{"compound": "orthorhombic K2SiN2", "space_group": "Ibam, No. 72", "method": "HSE06", "theoretical minimum vertical gap between the valence and conduction bands [eV]": 3.53}
{"compound": "orthorhombic In3AlCl6", "space_group": "Cmc2_1, No. 36", "method": "HSE06", "theoretical minimum vertical gap between the valence and conduction bands [eV]": 3.17, "theoretical band gap with SOC [eV]": 3.15}
{"compound": "monoclinic GaAl(PO4)2", "space_group": "C2, No. 5", "method": "HSE06+D3", "theoretical minimum vertical gap between the valence and conduction bands [eV]": 7.06, "theoretical band gap with SOC [eV]": 7.06, "mass density [g/cc]": 2.90, "ΔE vs. competing phases [meV per atom]": 14}
{"compound": "tetragonal AgMg2AlSe4", "space_group": "I-42m, No. 121", "method": "HSE06", "theoretical minimum vertical gap between the valence and conduction bands [eV]": 2.90, "mass density [g/cc]": 4.05, "ΔE vs. competing phases [meV per atom]": -2}